First-principles data

PBE predicts that ordered Hf₀.₅Ti₀.₅N (P4/mmm) has a density of states within about 0.2 eV of the Fermi energy of 0.424 states/eV per atom, an average Fermi velocity of 7.130 10⁵ m/s, a G_VRH of 172.6 GPa, a VRH-averaged elastic modulus E of 426.5 GPa, a c11 of 489.1 GPa and a c12 of 194.8 GPa.

PBEsol predicts that a free-standing 2D crystal of FeSe (isotropic in-plane strain of +1.5%) (remark: doubtful) has a density of states within about 0.2 eV of the Fermi energy of 0.663 states/eV per atom.

PW91 predicts that ordered Hf₀.₂₅Ti₀.₇₅Si (Pm) has a density of states within about 0.2 eV of the Fermi energy of 0.305 states/eV per atom.

WC predicts that Al₂RhTi (I4/mmm) (at the lattice parameters of TiCoAl₂) has a density of states within about 0.2 eV of the Fermi energy of 0.787 states/eV per atom, an average Fermi velocity of 2.390 10⁵ m/s, a spin polarization around the Fermi energy of 73.88 % and a maximum spin magnetic moment on a single atom of 0.902 μB.

vdW-DF-cx predicts that SnIn₃Ag₃Sb (Pmm2) (-2.4% uniaxial strain parallel to [010]) has a density of states within about 0.2 eV of the Fermi energy of 0.357 states/eV per atom.

WC gives AuLi₂Ge (F4̄3m) a density of states within about 0.2 eV of the Fermi energy of 0.258 states/eV per atom and an average Fermi velocity of 9.732 10⁵ m/s.

PBEsol predicts that MnAuCs₂Cl₆ (P3̄m1) has a density of states within about 0.2 eV of the Fermi energy of 0.551 states/eV per atom, a spin polarization around the Fermi energy of 71.89 % and a maximum spin magnetic moment on a single atom of 3.993 μB.

PBE predicts that TaSiGe₂ (P3m1) has a density of states within about 0.2 eV of the Fermi energy of 0.765 states/eV per atom.

PBEsol gives AlTiN₂ (I4̄2d) (at the lattice parameters of InAlN₂) a density of states within about 0.2 eV of the Fermi energy of 0.710 states/eV per atom.

PBE gives Cu2Ag5In3 (Pm) (at 6 GPa) a density of states within about 0.2 eV of the Fermi energy of 0.311 states/eV per atom.

PBE predicts that Al₃CuCo (I4mm) has a density of states within about 0.2 eV of the Fermi energy of 0.421 states/eV per atom.

PBEsol predicts that Ca2TiNbO6 (P4/mmm) (on the lattice of Sr2TiNbO6) has a density of states within about 0.2 eV of the Fermi energy of 0.205 states/eV per atom.

PBEsol predicts that AlIrPtAs (Pmn2₁) has a density of states within about 0.2 eV of the Fermi energy of 0.250 states/eV per atom.

PBE gives WVSSe₃ (P3m1) (biaxially strained by +1% in the (0001) plane) a density of states within about 0.2 eV of the Fermi energy of 0.177 states/eV per atom, a spin polarization around the Fermi energy of -38.14 % and a maximum spin magnetic moment on a single atom of 1.117 μB.

LDA predicts that Ge₂Al₂Te₅ (P3̄m1) (biaxially strained by -2.4% in the (0001) plane) (remark: doubtful) has a density of states within about 0.2 eV of the Fermi energy of 0.183 states/eV per atom.

PBE gives KTiS2 (R-3m) a density of states within about 0.2 eV of the Fermi energy of 0.444 states/eV per atom, an average Fermi velocity of 1.944 10⁵ m/s, a spin polarization around the Fermi energy of 60.35 % and a maximum spin magnetic moment on a single atom of 0.768 μB.

LDA predicts that MgCu2-type Ni₂Sc ([110], [001] shear strain component = +5.4%) has a density of states within about 0.2 eV of the Fermi energy of 0.692 states/eV per atom.

LDA predicts that Cu₅La (P6/mmm) (at the lattice parameters of LaCo₅) has a density of states within about 0.2 eV of the Fermi energy of 0.696 states/eV per atom.

PBE gives TiKPCl (R3m) (remark: doubtful) a density of states within about 0.2 eV of the Fermi energy of 0.464 states/eV per atom and a spin polarization around the Fermi energy of 91.53 %.

PBEsol gives Sn₂Fe₃Mo₃ (Amm2) (+2.4% uniaxial strain parallel to [001]) a density of states within about 0.2 eV of the Fermi energy of 0.662 states/eV per atom, a spin polarization around the Fermi energy of -0.02 %, a maximum spin magnetic moment on a single atom of 2.253 μB, an E_strain of 4.210 meV per atom and an applied uniaxial stress (σ > 0 for tension) of 3.654 GPa.

RPBE predicts that W₃Nb₂C₂N₃ (P6̄m2) (biaxially strained by +2% in the (0001) plane) has a density of states within about 0.2 eV of the Fermi energy of 0.268 states/eV per atom.

MS2 predicts that ordered Hf₀.₅Zr₀.₅N (C2/m) has a density of states within about 0.2 eV of the Fermi energy of 0.313 states/eV per atom.

r2SCAN+D3(BJ) gives PbLi₃ (Fm3̄m) a density of states within about 0.2 eV of the Fermi energy of 0.302 states/eV per atom, an average Fermi velocity of 8.771 10⁵ m/s, a G_VRH of 20.12 GPa, a VRH-averaged elastic modulus E of 49.03 GPa, a c11 of 39.63 GPa and a c12 of 23.79 GPa.

LDA gives V₂Ti₃C₂N₃ (R3m) a density of states within about 0.2 eV of the Fermi energy of 0.444 states/eV per atom.

optB88-vdW predicts that Si₄C₃Ge (Cm) has a density of states within about 0.2 eV of the Fermi energy of 0.107 states/eV per atom.

r2SCAN gives η2-CuAl a density of states within about 0.2 eV of the Fermi energy of 0.196 states/eV per atom.

PBE predicts that ordered Sn₀.₂₅Si₀.₇₅ (R3̄m) (at the lattice parameters of GeSi₃) has a density of states within about 0.2 eV of the Fermi energy of 0.075 states/eV per atom.

PBEsol gives TaTiSi₄ (Amm2) a density of states within about 0.2 eV of the Fermi energy of 0.452 states/eV per atom.

LDA predicts that GaCuS₂ (P3m1) has a density of states within about 0.2 eV of the Fermi energy of 0.095 states/eV per atom.

PBE gives AuCoAs (P-62m) a density of states within about 0.2 eV of the Fermi energy of 0.997 states/eV per atom, a spin polarization around the Fermi energy of -60.28 % and a maximum spin magnetic moment on a single atom of 1.046 μB.

PBE predicts that CsCl-type AlRh (at a pressure of 12 GPa) has a density of states within about 0.2 eV of the Fermi energy of 0.254 states/eV per atom and an average Fermi velocity of 5.957 10⁵ m/s.

PBE gives TiGeSi (F222) (+3% strain along [001], no Poisson relaxation) a density of states within about 0.2 eV of the Fermi energy of 0.408 states/eV per atom and an applied uniaxial stress (σ > 0 for tension) of 9.388 GPa.